We ran r2SCAN on TmPtScO5 [Cm] and found that its E_f is -2.7 eV/atom.

When BiScSnO5 [Pnma] is calculated with r2SCAN+rVV10, the volume per atom is 13 Å³/atom.

When LiCrB2O4F2 [C2/c] is calculated with r2SCAN+U, the volume per atom is 9 Å³/atom.

When NiMnTe3 [P3m1] is calculated with r2SCAN+rVV10, the maximum on-site magnetic moment is 4.27 μ_B, the saturation magnetization is 0.01 T, the abs((N_↑ − N_↓)/(N_↑ + N_↓)) at E_F is 9 % and the energetic preference for ferromagnetism over the lowest-lying alternative ordering is -158 meV per magnetic atom.

We ran r2SCAN on Ni3Si [Pm-3m] and found that its magnetic moment per atom is 0.0 Bohr magnetons per atom.

When diindium tritelluride [P6_122] is calculated with r2SCANh, the calculated electronic band gap is 1.6 eV. Experiment gives In2Te3 (α, F-43m) a band gap of 1.1 eV (298 K).

When BiPtS3 [C2/m] is calculated with r2SCAN+rVV10, the magnetic moment per atom is 0.0 Bohr magnetons per atom.

We ran r2SCAN on Ca2B6O11 [P4bm] and found that its calculated min. direct gap is 7.26 eV.

We ran r2SCAN on CaLaMgTaO6 [Pc] and found that its elastic shear modulus is 84 GPa and its elastic modulus (E) is 213 GPa.

When Rb2TlBi2F10 [Pmmm] is calculated with r2SCAN (remark: with spin-orbit coupling), the formation energy ΔE_cp relative to the most competing phases is 41 meV atom⁻¹.

We ran r2SCAN on La2Mg2Te5 [Cmc21] and found that its calculated electronic band gap is 1.2 eV.

When PF3 [P63] is calculated with r2SCAN+rVV10, the E_f is -2.5 eV/atom.

We ran r2SCAN on Zn3Ge3N4 [P-3m1] and found that its mass per unit volume is 5.45 g/cm3, its formation energy ΔE_cp relative to the most competing phases is 346 meV atom⁻¹, its cohesion energy is 3.44 eV/atom and its electronic DOS g(E_F) is 0.09 per eV per atom.

When Fe3SnSi [R-3m] is calculated with r2SCAN, the volume per atom is 15 Å³/atom.

We ran r2SCAN on Cu2ZnO2 [P2_12_12_1] and found that its magnetic moment per atom is 0.0 Bohr magnetons per atom.

When Zn2Sn2O5 [P-1] (no spin) is calculated with r2SCAN+U+rVV10, the mass per unit volume is 6.26 g/cm3.

When Ni5H4 [R-3m] is calculated with r2SCAN, the elastic shear modulus is 76 GPa and the elastic modulus (E) is 205 GPa.

When BaIr5B3 [P-6m2] is calculated with r2SCAN, the volume per atom is 15 Å³/atom.

We ran r2SCAN+U on CuNi2O4 [C2/c] and found that its E_f is -0.9 eV/atom.

When Ca4HfSi4O14·5H2O [P1] is calculated with r2SCAN+rVV10, the E_f is -2.4 eV/atom.

We ran r2SCAN on CoPd5Te [P4/mmm] and found that its calculated electronic band gap is 0.0 eV.

When Fe3IrCd [Cmcm] is calculated with r2SCAN, the E_f is -0.1 eV/atom.

We ran r2SCAN on MgGa2O2 [C2/m] and found that its volume per atom is 16 Å³/atom.

We ran r2SCAN on Na2Ba12Ni7O27 [P321] and found that its mass per unit volume is 6.10 g/cm3, its formation energy ΔE_cp relative to the most competing phases is 10 meV atom⁻¹, its cohesion energy is 4.91 eV/atom and its electronic DOS g(E_F) is 0.36 per eV per atom.

When SrNiC [C2/m] is calculated with r2SCAN, the mass per unit volume is 4.76 g/cm3, the formation energy ΔE_cp relative to the most competing phases is 48 meV atom⁻¹, the cohesion energy is 4.80 eV/atom and the electronic DOS g(E_F) is 0.23 per eV per atom.

We ran r2SCAN on Th2HfNbSb2 [Immm] and found that its mass per unit volume is 10.41 g/cm3, its formation energy ΔE_cp relative to the most competing phases is 81 meV atom⁻¹, its cohesion energy is 5.62 eV/atom and its electronic DOS g(E_F) is 0.56 per eV per atom.

We ran r2SCAN+rVV10 on MgHg7Te8 [R3m] and found that its magnetic moment per atom is 0.0 Bohr magnetons per atom.

When CoFeSc2GaO7 [P6_3mc] is calculated with r2SCAN+U, the volume per atom is 11 Å³/atom.

We ran r2SCAN on YReFe2B2 [R-3m] and found that its maximum on-site magnetic moment is 2.27 μ_B, its saturation magnetization is 0.71 T, its abs((N_↑ − N_↓)/(N_↑ + N_↓)) at E_F is 52 % and its energetic preference for ferromagnetism over the lowest-lying alternative ordering is 12 meV per magnetic atom.

We ran r2SCAN+rVV10 on MgHg3O4 [R-3m] and found that its E_f is -0.9 eV/atom.

When Ga2MoO6 [C2] is calculated with r2SCAN, the volume per atom is 11 Å³/atom.

When MoNi2Si2 [Pbcm] is calculated with r2SCAN, the magnetic moment per atom is 0.0 Bohr magnetons per atom.